* monoclinic zirconium(IV) oxide, Ta-Ca pair (Ta_{Zr}–Ca_{Zr}), charge -2, spin 1/2, about C1 symmetry, nucleus: Ta with 7 O at 1.97 to 2.25 Å, part of the defect and with the most spin: HSE (remark: transition-metal guests' couplings missed their lab check; the orbital term is left out, and may be large; the isotropic part lacks core polarization; in a test radical the isotropic part was over 25% off the all-electron value) axial ¹⁸¹Ta hyperfine coupling b (A∥ = a + 2b) -67.1 MHz
* monoclinic hafnium(IV) oxide, Ta-Sc pair (Ta_{Hf}–Sc_{Hf}), charge +1, spin 1/2, about C1 symmetry, nucleus: Ta with 7 O at 1.94 to 2.23 Å, part of the defect, 5.35 Å from the atom with the most spin: r2SCAN on HSE06 geometries (remark: transition-metal guests' couplings missed their lab check; the isotropic part lacks core polarization; in a test radical the isotropic part was over 25% off the all-electron value) axial ¹⁸¹Ta hyperfine coupling b (A∥ = a + 2b) 0.03 MHz